| Crystal | Space group | Method | Reflectivity for light of wavelength 450 nm [%] | Reflectivity for light of wavelength 550 nm [%] | Reflectivity for light of wavelength 633 nm [%] | Reflectivity for light of wavelength 650 nm [%] |
|---|---|---|---|---|---|---|
| Ba1 Cu1 S3 | P2$_1$, monoclinic | r2SCAN+rVV10 | 17 | 17 | 14 | 13 |
| Bi1 S2 Zr1 | R$\bar{3}$m, rhombohedral | r2SCAN meta-GGA | 42 | 33 | 36 | 41 |
| Dy1 Ni2 P2 | I4/mmm, tetragonal | r2SCAN meta-GGA | 43 | 43 | 46 | 48 |
| Pd2 Pt3 Y1 | P6/mmm, hexagonal | r2SCAN meta-GGA | 59 | 62 | 65 | 66 |
| Au1 Ba2 Sn4 Zn3 | P$\bar{4}$m2, tetragonal | r2SCAN meta-GGA | 56 | 55 | 52 | 52 |
| Al1 Pd3 Zn2 | P$\bar{3}$m1, trigonal | r2SCAN meta-GGA | 38 | 56 | 76 | 79 |
| Al2 Au2 Sr1 | I4/mmm, tetragonal | r2SCAN meta-GGA | 64 | 63 | 63 | 63 |
| Ag2 Au1 Ca3 | P4/mmm, tetragonal | r2SCAN meta-GGA | 50 | 58 | 65 | 64 |
| Al3 Cu1 Hf3 Ir2 | P$\bar{6}$2m, hexagonal | r2SCAN meta-GGA | 51 | 54 | 59 | 60 |
| Ir1 Ni1 V6 | Pm$\bar{3}$, cubic | r2SCAN meta-GGA | 62 | 66 | 68 | 68 |
| Ba2 Ir1 Rh1 | R3m, rhombohedral | r2SCAN+rVV10 | 45 | 42 | 37 | 38 |
| Au1 Mg4 Pt1 | R$\bar{3}$m, rhombohedral | r2SCAN meta-GGA | 77 | 73 | 77 | 77 |